Simulation summary

Q: What does rev-vdW-DF2 give for an isolated Re adatom on the bare TaC(100) surface (remark: the same calculation in r2SCAN+rVV10 missed its lab check on metal adatoms; functionals disagree on its spin)?
A: The energy of adsorption from the free atom (negative for stable adsorption) is -4.549 eV.

Task: estimate the r²SCAN+rVV10 result for a single Mo adatom on Al(111) with Ru in a quarter of its top layer (remark: this method missed its lab check on metal adatoms; the adatom is metastable, as it's lower once it enters or rearranges the surface; the adatom is partly embedded, or the surface buckles under it; functionals disagree on its spin; the added element's arrangement is assumed).
Answer: energy of adsorption from the free atom (negative for stable adsorption) -3.975 eV

Q: What does PBEsol give for an isolated Mo adatom on 2 ML of pseudomorphic Ru on Pt(111) (remark: the same calculation in r2SCAN+rVV10 missed its lab check on metal adatoms; the added element's arrangement is assumed)?
A: The energy of adsorption from the free atom (negative for stable adsorption) is -6.023 eV.

Task: estimate the r²SCAN+rVV10 result for a single Ta adatom on Rh(111) with both in-plane lattice constants reduced by 3% (remark: this method missed its lab check on metal adatoms; the slab's magnetism may be an artefact).
Answer: energy of adsorption from the free atom (negative for stable adsorption) -7.833 eV

Q: What does r²SCAN+rVV10 give for an isolated Ta adatom on graphene under 3% biaxial tensile strain (remark: this method missed its lab check on metal adatoms)?
A: The energy of adsorption from the free atom (negative for stable adsorption) is -2.101 eV.

Task: estimate the PBEsol result for one Ti adatom on strained Ru(0001) (ε_xx = ε_yy = +3%) (remark: the same calculation in r2SCAN+rVV10 missed its lab check on metal adatoms).
Answer: energy of adsorption from the free atom (negative for stable adsorption) -6.858 eV

Task: estimate the rev-vdW-DF2 result for a single Mn adatom on bare wurtzite ZnO(10-10) (remark: the same calculation in r2SCAN+rVV10 missed its lab check on metal adatoms; the adatom is metastable, as it's lower once it enters or rearranges the surface).
Answer: energy of adsorption from the free atom (negative for stable adsorption) -2.397 eV

Q: What does r²SCAN+rVV10 give for a single Mn adatom on Au(111) with both in-plane lattice constants reduced by 1.5% (remark: this method missed its lab check on metal adatoms)?
A: The energy of adsorption from the free atom (negative for stable adsorption) is -2.795 eV.

Task: estimate the RPBE result for an isolated N adatom on the bare RuO2(110) surface (remark: not checked against measurements; the adatom is metastable, as it's lower once it enters or rearranges the surface; the slab's magnetism may be an artefact).
Answer: energy of adsorption from the free atom (negative for stable adsorption) -3.804 eV

Task: estimate the PBEsol result for an isolated W adatom on Mo(110) with 25% Au in the top layer (remark: the same calculation in r2SCAN+rVV10 missed its lab check on metal adatoms; the adatom is metastable, as it's lower once it enters or rearranges the surface; the added element's arrangement is assumed).
Answer: energy of adsorption from the free atom (negative for stable adsorption) -7.366 eV

Task: estimate the RPBE result for a single Ag adatom on Cu(100) with both in-plane lattice constants reduced by 3% (remark: the same calculation in r2SCAN+rVV10 missed its lab check on metal adatoms).
Answer: energy of adsorption from the free atom (negative for stable adsorption) -1.918 eV

Q: What does r²SCAN+rVV10 give for a single Mo adatom on Ir(111) with a quarter monolayer of S (remark: this method missed its lab check on metal adatoms; the adatom is metastable, as it's lower once it enters or rearranges the surface; the added element's arrangement is assumed)?
A: The energy of adsorption from the free atom (negative for stable adsorption) is -4.540 eV.

Task: estimate the rev-vdW-DF2 result for an isolated Cu adatom on monolayer WSe2 under 3% biaxial tensile strain (remark: the same calculation in r2SCAN+rVV10 missed its lab check on metal adatoms).
Answer: energy of adsorption from the free atom (negative for stable adsorption) -1.089 eV

Q: What does HSE06+D3(BJ)//r²SCAN+rVV10 give for an isolated As adatom on the bare GaAs(110) surface (remark: not checked against measurements)?
A: The energy of adsorption from the free atom (negative for stable adsorption) is -2.028 eV.

Q: What does r²SCAN+rVV10 give for a single Mg adatom on Ge(100)-(2×1), with one H on each dimer atom (remark: this method missed its lab check on metal adatoms)?
A: The energy of adsorption from the free atom (negative for stable adsorption) is -0.346 eV.

Q: What does PBEsol give for a single S adatom on monolayer WS2 (remark: not checked against measurements)?
A: The energy of adsorption from the free atom (negative for stable adsorption) is -2.175 eV.